Formula  Method  Remark  Cahill-Pohl minimum thermal conductivity at 300 K [W/(m K)]  Cahill-Pohl minimum thermal conductivity at high temperature [W/(m K)]  Longitudinal speed of sound [km/s]  Transverse speed of sound [km/s]
Ga0.42Ge0.3W0.2In0.08O1.95 glass  r²SCAN+rVV10  a learned potential made the glass  0.72  0.77  4.00  2.14
Zr0.9La0.1Ox glass  r²SCAN+rVV10  a learned potential made the glass  1.0  1.2  5.90  2.93
Ga0.7Si0.3O1.65 glass  r²SCAN+rVV10  a learned potential made the glass  0.97  1.1  5.10  2.81
Se0.59As0.28Ge0.08S0.05 glass  r²SCAN+rVV10  a learned potential made the glass; its conductivities tend to be high  0.26  0.26  2.16  1.13
SiBNH glass (atomic ratio Si:B:N:H = 22:27:27:24, 2.616 g/cm3)  r²SCAN+rVV10  a learned potential made the glass; the glass is under strong stress  1.8  2.9  10.2  5.75
amorphous Zr64Ta36 oxide  r²SCAN+rVV10  a learned potential made the glass  0.94  1.1  5.04  2.64
Se0.68Te0.27As0.05 glass  r²SCAN+rVV10  a learned potential made the glass; its conductivities tend to be high  0.23  0.23  2.06  1.08
Te0.42S0.39Ge0.19 glass  r²SCAN+rVV10  a learned potential made the glass; the alloy has partly unmixed; its conductivities tend to be high  0.27  0.28  2.36  1.30
amorphous Zr50Hf25Y25 oxide  r²SCAN+rVV10  a learned potential made the glass  0.99  1.1  5.48  2.81
Si0.81Al0.19Ox glass  r²SCAN+rVV10  a learned potential made the glass  1.1  1.2  6.10  3.62
germanium-silicon-tellurium glass (25 at.% Ge, 25 at.% Si and 50 at.% Te)  r²SCAN+rVV10  a learned potential made the glass; its conductivities tend to be high  0.33  0.34  2.83  1.59
Te0.4Se0.34As0.26 glass  r²SCAN+rVV10  a learned potential made the glass; its conductivities tend to be high  0.24  0.24  2.14  1.13
silicon yttrium aluminum oxynitride glass (Si0.7Y0.24Al0.06O0.74N0.74)  r²SCAN+rVV10  a learned potential made the glass  1.3  1.6  7.21  3.98
Ta0.2Te0.8Ox glass  r²SCAN+rVV10  a learned potential made the glass  0.60  0.63  3.26  1.87
amorphous Hf54Sc25Zr21 oxide  r²SCAN+rVV10  a learned potential made the glass  0.99  1.1  5.29  2.70
amorphous Sn5Se95  r²SCAN+rVV10  a learned potential made the glass; its conductivities tend to be high  0.23  0.23  2.01  1.05
a-C0.58H0.37Si0.05 (2.459 g/cm3)  r²SCAN+rVV10  a learned potential made the glass; the glass is under strong stress  2.0  4.4  12.2  6.84
lanthanum aluminum barium oxynitride glass (La0.61Al0.29Ba0.1O0.866N0.389)  r²SCAN+rVV10  a learned potential made the glass  0.74  0.80  4.62  2.39
Ti0.62Nb0.23Sc0.1Zr0.05O2.06 glass  r²SCAN+rVV10  a learned potential made the glass  1.1  1.3  5.96  3.18
Te0.38Se0.31Sb0.19As0.12 glass  r²SCAN+rVV10  a learned potential made the glass; its conductivities tend to be high  0.24  0.24  2.16  1.14
SiBH glass (atomic ratio Si:B:H = 53:34:13, 2.191 g/cm3)  r²SCAN+rVV10  a learned potential made the glass  1.3  1.7  8.18  4.79
amorphous As18Ge16P7Se59  r²SCAN+rVV10  a learned potential made the glass; its conductivities tend to be high  0.27  0.27  2.24  1.21
amorphous As22Te78  r²SCAN+rVV10  a learned potential made the glass; its conductivities tend to be high  0.23  0.23  2.14  1.14
lanthanum oxynitride glass (LaO1.072N0.285)  r²SCAN+rVV10  a learned potential made the glass  0.61  0.64  4.07  2.04
silicon barium lanthanum oxynitride glass (Si0.61Ba0.26La0.13O1.368N0.204)  r²SCAN+rVV10  a learned potential made the glass  0.80  0.88  4.67  2.53
amorphous Ge21Sn15Se64  r²SCAN+rVV10  a learned potential made the glass; its conductivities tend to be high  0.28  0.28  2.37  1.28
BCH glass (atomic ratio B:C:H = 25:48:27, 2.213 g/cm3)  r²SCAN+rVV10  a learned potential made the glass; the glass is under strong stress  2.0  3.9  11.6  6.54
Ti0.62Nb0.23La0.1Zr0.05O2.06 glass  r²SCAN+rVV10  a learned potential made the glass  1.0  1.2  5.62  2.97
amorphous As45Ge25Se30  r²SCAN+rVV10  a learned potential made the glass; its conductivities tend to be high  0.36  0.37  2.83  1.56
amorphous Pb46Ga40Te14 oxide  r²SCAN+rVV10  a learned potential made the glass  0.48  0.49  2.80  1.52
As0.41Se0.31Ge0.28 glass  r²SCAN+rVV10  a learned potential made the glass; its conductivities tend to be high  0.36  0.36  2.77  1.54
silicon yttrium oxynitride glass (Si0.61Y0.39O1.161N0.429)  r²SCAN+rVV10  a learned potential made the glass  1.1  1.3  6.17  3.39